Computed values

## Mo deposition on an Mo(321) substrate by thermal ALD with sequential exposures to MoO₂Cl₂ and then H₂, doses: 10 Pa for 2 s then 100 Pa for 10 s, with 5 s purges
a mean-field microkinetic model on RPBE//rev-vdW-DF2 (worse than guessing on published processes) results
remark: this model missed its lab check; every site acts as a step edge in the model; saturation is unsure, as dense layers rebuild the surface; no growth of Mo; that may be false, as this functional puts deposition too far uphill
net Mo deposition per ALD cycle at 100 °C: 0.00 atoms/nm²
net Mo deposition per ALD cycle at 200 °C: 0.00 atoms/nm²
net Mo deposition per ALD cycle at 300 °C: 0.00 atoms/nm²
net Mo deposition per ALD cycle at 400 °C: -0.023 atoms/nm²